CaFe2Ge4La (space group P1); r²SCAN; average Ca Bader charge 1.41 e; average La Bader charge 1.48 e; average Fe Bader charge 0.03 e; average Ge Bader charge -0.74 e
TlUSe2Cl (space group P21/m); r2SCAN+rVV10; average Tl Bader charge 0.65 e; average U Bader charge 2.05 e; average Se Bader charge -1.02 e; average Cl Bader charge -0.66 e
CsF4Fe (space group P4/nmm); r2SCAN+U; average Cs Bader charge 0.93 e; average Fe Bader charge 2.15 e; average F Bader charge -0.77 e
Cl12Fr4InSb (space group P4/mmm); r2SCAN+rVV10; average Fr Bader charge 0.88 e; average In Bader charge 1.73 e; average Sb Bader charge 2.34 e; average Cl Bader charge -0.63 e
MoNb14Ti (space group Cmmm); r²SCAN; average Ti Bader charge 0.93 e; average Nb Bader charge -0.01 e; average Mo Bader charge -0.85 e
La7Ir5In6Ge3 (space group P-6); r²SCAN; average La Bader charge 1.47 e; average Ir Bader charge -1.52 e; average In Bader charge -0.06 e; average Ge Bader charge -0.78 e
PtRhSi2Y (space group I-4m2); r²SCAN; average Y Bader charge 1.76 e; average Rh Bader charge -0.85 e; average Pt Bader charge -1.49 e; average Si Bader charge 0.29 e
Ga3MgPd4Y2 (space group P-4m2); r²SCAN; average Y Bader charge 1.78 e; average Mg Bader charge 1.54 e; average Pd Bader charge -1.22 e; average Ga Bader charge -0.07 e
AlCrRhTi (space group F-43m); r²SCAN; average Ti Bader charge 1.30 e; average Cr Bader charge -0.12 e; average Rh Bader charge -2.53 e; average Al Bader charge 1.35 e
RbFeVSe3 (space group P21/m); r²SCAN; average Rb Bader charge 0.81 e; average Fe Bader charge 0.78 e; average V Bader charge 1.40 e; average Se Bader charge -1.00 e
Nb5O8Ra (space group P4/m); r²SCAN; average Ra Bader charge 1.67 e; average Nb Bader charge 1.74 e; average O Bader charge -1.30 e
D019 Ga3Pu; r²SCAN; average Pu Bader charge 1.17 e; average Ga Bader charge -0.39 e
CaO8S2Zn (space group P-3); r²SCAN; average Ca Bader charge 1.71 e; average Zn Bader charge 1.52 e; average S Bader charge 4.10 e; average O Bader charge -1.43 e
CaPd (space group Pnma); r²SCAN; average Ca Bader charge 1.34 e; average Pd Bader charge -1.34 e
Sc5PdIn4 (space group P4/mmm); r²SCAN; average Sc Bader charge 1.35 e; average Pd Bader charge -1.73 e; average In Bader charge -1.26 e
Sc3Hf3TiN8 (space group R-3m); r²SCAN; average Sc Bader charge 1.86 e; average Hf Bader charge 2.30 e; average Ti Bader charge 2.04 e; average N Bader charge -1.82 e